amorphous phase of In-Ga-Zn-O with 1:2:1 cation stoichiometry, Ga atom (bonded to 4 O at 1.83 to 1.91 Å) (the higher in coupling of 2 such), defect-free, quenched sample 3
functional: HSE06 on r2SCAN geometries
remark: such values missed their lab check; a learned potential made the glass
quadrupole coupling C_Q of ⁷¹Ga: 22.9 MHz

reaction Ru(tmm)(CO)3* → Ru(CO)3* + tmm* on Ru(0001) precovered with 3.8 NH per nm², 1.59 nm² cell, tmm: trimethylenemethane
functional: harmonic transition-state theory on optB88-vdW//rev-vdW-DF2
remark: the same calculation in rev-vdW-DF2 missed its lab check on clean surfaces' barriers; the barrier may be too high, as the path starts above the reactants' lowest state; DFT didn't follow the whole path; may be too fast, as any rise to the separated fragments isn't counted
log10 of the reaction probability per collision from the gas (300 °C, if the layer doesn't block it): 0.0

amorphous InGaO_x (In/Ga = 1/1), O atom (bonded to 2 In and 1 Ga; 1.76 Å from the defect) at interstitial H (charge -1; as a hydroxyl; nearest metals Ga at 2.4 Å, Ga at 2.5 Å, In at 2.7 Å, In at 2.7 Å and Ga at 2.7 Å)
functional: HSE06 on r2SCAN geometries
remark: such values missed their lab check; a learned potential made the glass; metals trap two of the electrons, and in HSE06 such forms are almost never as stable as charge +1; includes a lasting rearrangement of the glass
quadrupole coupling C_Q of ¹⁷O: 2.74 MHz

amorphous phase of InGaZnO4 (3 K/ps quench), O atom (bonded to 3 In and 1 Zn; 2.70 Å from the defect) at interstitial H (charge +1; as a hydroxyl; nearest metals Zn at 2.4 Å, Zn at 2.5 Å, In at 2.6 Å, In at 2.8 Å and Ga at 3.3 Å)
functional: DFT (r2SCAN)
remark: not checked against measurements; a learned potential made the glass; without the cell's charged background, about 0.2 eV higher per unit of positive charge; with the core hole its sign may differ
initial-state O 1s binding-energy shift (relative to its element's mean in the defect-free film): 0.68 eV
initial-state O 1s binding-energy shift (relative to the same atom without the defect): 0.07 eV